First-principles data

compound, symmetry, functional, V/N [A^3/atom]
Sr₂ZrRuO₆, "Fm3̄m, cubic", r2SCAN+rVV10, 13.0